fourfold vacancy beside Sn and Sc in Y2O3 at Δμ(O) = −3 eV by VASP (PBEsol, Makov-Payne) → thermal trap depth of the first electron 2.60 eV, vertical trap depth of the first electron 3.88 eV
Cd3(OH)6·2H2O (P2/m) by r²SCAN+rVV10 → average volume per atom 9.2 Å^3/atom
Ga4 Ni3 (P4/mmm) by DFT-r2SCAN → computed band gap 0.00 eV
Re1 Sc3 (Fm-3m) by DFT-PBE → magnetic moment per atom 0.00 Bohr magnetons per atom
La3InC (Pm-3m), (211) surface by DFT-PBE → E_surf 0.86 J m-2
Ca1 S3 Sn1 (R-3) by DFT-PBEsol → magnetic moment per atom 0.00 Bohr magnetons per atom
Ca4O3(OH)2 (P-3m1) by DFT-HSE06 → computed band gap 5.79 eV
Cd1 Cl4 Li2 (Cmmm) by DFT-r2SCAN → magnetic moment per atom 0.00 Bohr magnetons per atom
AlGaAs2 on Ga3InAs4 at +1% strain, cation first, with Te–Zn pairs by HSE06 with PBE spin-orbit shift and PBE potential alignment (remark: positive if it keeps its carrier in the second material) → VBM offset -0.365 eV, CBO 1.11 eV
L12 ZrIr3, (111) surface by DFT-PBE → workfunction 4.70 eV
Cl2 Cs1 I1 (R-3m) by DFT-HSE06 → computed lowest direct bandgap 3.58 eV
C2 La3 N2 (I4/mmm) by r²SCAN+rVV10 → magnetic moment per atom 0.00 Bohr magnetons per atom